| formula | symmetry | system | theory | result |
|---|---|---|---|---|
| GaZnCuRh | No. 47 | - | r2SCAN | Cu–Zn nearest-neighbor distance 2.59 angstrom; Rh–Ga nearest-neighbor distance 2.59 angstrom |
| SrCaPd | Pnma | - | r2SCAN | absolute value of the nuclear quadrupole coupling constant of calcium 0.345 MHz; highest nuclear quadrupole resonance frequency of calcium 0.072 MHz; V_zz(Pd) -3.31 ×10²¹ V/m²; EFG asymmetry parameter η at the Pd site 0.59; absolute value of the nuclear quadrupole coupling constant of palladium 52.9 MHz; highest nuclear quadrupole resonance frequency of palladium 15.0 MHz |
| Pt₃RuSc₄ | No. 139 | - | r2SCAN | Sc 3d PDOS per atom integrated over occupied states 1.8; E_F-referenced center of mass of the occupied Sc 3d partial DOS -2.92 eV; Ru 4d PDOS per atom integrated over occupied states 7.6; E_F-referenced center of mass of the occupied Ru 4d partial DOS -2.20 eV; Pt 5d PDOS per atom integrated over occupied states 9.0; E_F-referenced center of mass of the occupied Pt 5d partial DOS -3.97 eV |
| La₃CaAs₄ | No. 221 | - | r2SCAN+rVV10 | absorption cross section per unit volume of a small sphere in water from 400 to 700 nm 12 μm²/μm³; absorption cross section per unit volume of a small sphere in water from 700 to 1350 nm 11 μm²/μm³ |
| TiZr₂C₃ | No. 164 | - | r2SCAN | intensity reflection coefficient at 450 nm 41 %; intensity reflection coefficient at 550 nm 44 %; intensity reflection coefficient at 633 nm 46 %; intensity reflection coefficient at 650 nm 46 % |
| GaSr₅Ge₂ | No. 140 | - | r2SCAN | V_zz(Ga) -7.09 ×10²¹ V/m²; EFG asymmetry parameter η at the Ga site 0.00; absolute value of the nuclear quadrupole coupling constant of gallium 29.3 MHz; highest nuclear quadrupole resonance frequency of gallium 14.7 MHz; V_zz(Ge) 10.3 ×10²¹ V/m²; EFG asymmetry parameter η at the Ge site 0.49 |
| Cs2NaTlCl4 | P2/m | - | r2SCAN | r2SCAN gap without SOC 3.98 eV |
| GaTi₆Sb | No. 38 | - | r2SCAN | absolute value of the nuclear quadrupole coupling constant of antimony 56.5 MHz; highest nuclear quadrupole resonance frequency of antimony 16.9 MHz |
| HfNi2Al5 | I4/mmm | - | r2SCAN | shear modulus of elasticity 94.8 GPa; elastic modulus 230 GPa; Poisson's ratio σ 0.22; density 6.26 g/cm3; modulus of hydrostatic compression 135 GPa; A^U 0.10 |
| AuMgAs | No. 186 | - | HSE06 | calculated energy band gap 0.0 eV |
| Bi₄Ni₄Zr₂Hf | No. 121 | - | r2SCAN | average volume per atom 21 Å³/atom |
| PdNi₈P₂ | No. 2 | - | r2SCAN | absorption cross section per unit volume of a small sphere in water from 400 to 700 nm 19 μm²/μm³; absorption cross section per unit volume of a small sphere in water from 700 to 1350 nm 4.7 μm²/μm³ |
| C₁₀H₁₆MnO₉S | No. 4 | - | r2SCAN+rVV10 | energy above the convex hull 142 meV atom⁻¹; cohesive energy E_c 4.64 eV per atom; density 1.83 g/cm3 |
| Mg₃Ge₂ | No. 96 | - | HSE06 | calculated energy band gap 0.0 eV |
| InMnSc₂C | No. 123 | - | r2SCAN | intensity reflection coefficient at 450 nm 44 %; intensity reflection coefficient at 550 nm 47 %; intensity reflection coefficient at 633 nm 49 %; intensity reflection coefficient at 650 nm 49 % |
| SnGaBa | No. 156 | Sn-119 Moessbauer spectrometry | r2SCAN | δ(Sn) relative to CaSnO₃ or SnO₂ 1.94 mm/s; nuclear quadrupole splitting of Sn 0.41 mm/s; V_zz(Sn) -4.90 ×10²¹ V/m²; EFG asymmetry parameter η at the Sn site 0.00 |